PBE+D3(BJ) predicts that MnReS4 (P-1) (-2.25% uniaxial strain along [001], other dimensions held) has an energy relative to the unstrained cell of 6.809 meV/atom and a uniaxial stress, positive in tension of -5.525 GPa.
GGA-PBEsol predicts that ordered GaP<sub>0.5</sub>As<sub>0.25</sub>Sb<sub>0.25</sub> (#160) (lattice parameters set to In<sub>4</sub>P<sub>2</sub>AsSb values) has a bulk modulus of 19 GPa.
GGA-PBEsol predicts that RuRh (#65) has a formation energy of 0.42 eV/atom.
PBE+D3(BJ) predicts that CdCuO<sub>2</sub> (#11) (lattice parameters set to CdSnO<sub>2</sub> values) has a density of states within about 0.2 eV of the Fermi level of 0.294 states/eV per atom.
r2SCAN+rVV10 gives ZrSi<sub>4</sub>C<sub>3</sub>Ge<sub>2</sub> (#160) (remark: doubtful: it includes the strain energy of another functional's geometry) a formation energy of 0.05 eV/atom.
PET-OMat-S (machine-learned potential) predicts that Ag<sub>3</sub>Cu<sub>3</sub>Sn<sub>2</sub> (#25) (ε<sub>biax</sub> = -3% in the (001) plane) has an energy relative to the unstrained cell of 7.041 meV/atom and a mean in-plane stress, positive in tension of -2.368 GPa.
GGA-PBE gives NaYF<sub>4</sub> (#166) an elastic constant C33 of 61.95 GPa, an elastic constant C44 of 26.43 GPa, a Poisson's ratio (Hill average) of 0.249, a longitudinal speed of sound in a polycrystal of 5.005 km/s, a transverse speed of sound in a polycrystal of 2.893 km/s and an elastic Debye temperature of 391.8 K.
GGA-PBEsol predicts that SiH<sub>4</sub> (#63) has a density of states within about 0.2 eV of the Fermi level of 0.126 states/eV per atom.
GFN1-xTB (tight binding) gives ordered Ge<sub>0.75</sub>Si<sub>0.25</sub> (#160) (ε<sub>biax</sub> = +1.2% in the (11-20) plane) a volume of 24.1 Å³/atom.
GGA-PBEsol gives W<sub>3</sub>Ru (#10) a density of states within about 0.2 eV of the Fermi level of 0.868 states/eV per atom and a mean Fermi velocity of 4.453 10⁵ m/s.
GGA-PBEsol predicts that WSeO<sub>6</sub> (#25) has a density of 5.556 g/cm³, a mean distance to the nearest neighbour of 1.778 Å, a lattice constant a of 3.700 Å, a lattice constant b of 7.324 Å, a lattice constant c of 3.957 Å and a mean distance from the Se site to its 5 nearest neighbours of 1.823 Å.
PBE+U gives Li2VOF3 (P41) a volume of 10.9 Å³/atom.
SevenNet-0+D3(BJ) (machine-learned potential) predicts that Au<sub>2</sub>BrF (#109) (remark: doubtful: it relaxed to a cell whose proportions differ from the given one's by over 8%) has a volume of 19.7 Å³/atom.
GGA-PBEsol gives NiAl<sub>3</sub> (#166) (ε<sub>biax</sub> = +0.75% in the (0001) plane) a density of states within about 0.2 eV of the Fermi level of 0.317 states/eV per atom, an energy relative to the unstrained cell of 0.870 meV/atom and a mean in-plane stress, positive in tension of 1.232 GPa.
GGA-PBEsol gives ScAl<sub>2</sub>B<sub>5</sub>P<sub>8</sub> (#8) a mean electron effective mass of 0.34 m_e.
GGA-PBE predicts that Co<sub>3</sub>NiSi<sub>8</sub> (#47) (+3% axial strain along [001] at fixed cross-section) has a density of states within about 0.4 eV of the Fermi level of 0.294 states/eV per atom and a uniaxial stress, positive in tension of 7.598 GPa.